First-principles data

Formula & Space group & Case & Functional & Remark & Result \\
\hline
La$_3$PdSn$_3$Ge$_2$ & P31m & - & optB88-vdW & - & D(E) averaged from about 0.4 eV below to about 0.4 eV above E$_F$ 0.591 states/eV per atom \\
Y$_5$Ga$_2$Sn & Fmmm & neutral tin vacancy, periodic cell with 32 atoms & LDA & - & D(E) averaged from about 0.4 eV below to about 0.4 eV above E$_F$ 1.177 states/eV per atom \\
AgCu$_7$ & P2/m & - & HSE & - & D(E) averaged from about 0.4 eV below to about 0.4 eV above E$_F$ 0.220 states/eV per atom \\
Hf$_3$ZrS$_7$Te & P3m1 & - & HSE06+D3(BJ) & doubtful & D(E) averaged from about 0.4 eV below to about 0.4 eV above E$_F$ 0.127 states/eV per atom \\
CoIrAl$_2$O$_8$ & Immm & - & r²SCAN+rVV10 & - & D(E) averaged from about 0.4 eV below to about 0.4 eV above E$_F$ 0.286 states/eV per atom; spin polarization near the Fermi level 9.28 %; maximum atom-resolved spin moment 0.710 Bohr magnetons; ΔE$_{mix}$ vs. Cmmm IrAlO$_4$ and Cmmm CoAlO$_4$ -40.40 meV per atom \\
Ag$_8$P & I4/mmm & neutral phosphorus self-interstitial, periodic cell with 27 atoms & LDA & - & D(E) averaged from about 0.4 eV below to about 0.4 eV above E$_F$ 0.272 states/eV per atom \\
Y$_2$Pt$_3$CuGe$_4$ & P-4m2 & - & BEEF-vdW & - & D(E) averaged from about 0.4 eV below to about 0.4 eV above E$_F$ 0.425 states/eV per atom \\
Ti$_8$C$_4$N$_3$O & R-3m & neutral titanium vacancy (next to 3 C and 3 N), periodic cell with 32 atoms & r²SCAN & - & D(E) averaged from about 0.4 eV below to about 0.4 eV above E$_F$ 0.277 states/eV per atom \\